According to RPBE, MoSi2 (space group I4/mmm, No. 139) (C11b structure, in shear on (013) along [100], other stresses relaxed) (remark: the same calculation in r2SCAN missed its lab check) has an ideal shear strength τ_max (first peak of true stress vs. strain) of 26.5 GPa.

According to ωB97M-V/SMD//B3LYP-D4 with no outer waters, the aqueous conversion of [TaO(C6H4NO2)(OH)2(H2O)] (distorted octahedral, singlet, ligand bound by 1 carboxyl O and 1 ring N) to [Ta(C6H4NO2)(OH)4] (octahedral, singlet, ligand bound by 1 carboxyl O and 1 ring N) (balanced by liquid water; ligand, in any protonation state: picolinate) (remark: not checked against measurements) has a change in standard Gibbs free energy at 25 °C of -8.6 kJ mol⁻¹.

According to rev-vdW-DF2, Al(N(CH3)2)Cl2 adsorbed on Al-terminated RuAl(100) has a d_min(Al–Ru), adsorbate Al to surface Ru of 2.53 angstrom, a shortest bond between an Al atom of the adsorbate and an Al atom of the surface of 2.66 angstrom, a d_min(N–Al), adsorbate N to surface Al of 2.02 angstrom, a d_min(Cl–Al), adsorbate Cl to surface Al of 2.48 angstrom, an Al–N bond length in the adsorbate of 1.96 angstrom and a C–N bond length in the adsorbate of 1.48 angstrom.

At the RPBE//r²SCAN+rVV10 level, the etch step (*Si)2(*SiCl)SnCl + Cl2(g) → (*Si)(*SiCl)SnCl2 + *SiCl (Cl2 breaking the Sn-Si back bond; Sn in place of the reacting Si atom) on (2×1)-reconstructed Si(100) surface with each dimer atom capped by a single Cl (1.18 nm² cell) (remark: not checked against measurements) shows an E_ads of the reactant (negative if bound) of 0.09 eV and a relative energy of the product (separated reactants = 0) of -0.29 eV.

According to ωB97M-V//ωB97X-D3(BJ), the dissociation of SiFCl2Br into SiCl2Br and F in the gas phase (remark: not checked against measurements) has an energy required to break the bond at T = 0 K of 6.56 eV.

According to PBEsol + dilute-defect thermodynamics, Al5W (space group P6_322, No. 182) (0.2 at.% excess Al) (remark: the same calculation in r2SCAN missed its lab check on diffusion in compounds; a lower path may exist; may depend on the cell's size) has an in-plane (basal) effective diffusion activation energy for interstitial W at 300 °C, sum of formation and migration energies of 8.16 eV.

According to LAK + defect scattering theory, an Al_{Au} center in Au (space group Fm-3m, No. 225) has a residual resistivity per atomic percent in the dilute limit of 2.05 μΩ cm per at.%.

At the ωB97X-D3(BJ) level, gaseous MoCl(PMe3)2⁻ (triplet, anion of: chlorobis(trimethylphosphine)molybdenum) shows a R_Mo–Cl of 2.402 angstrom, a length of the shortest bond between central Mo and ligand P of 2.233 angstrom, a maximum Mo–P distance (central atom to ligand) of 2.326 angstrom, a smallest ∠(Cl–Mo–P) of 122 deg, a widest Cl–Mo–P angle of 150 deg and a θ_P-Mo-P of 88 deg.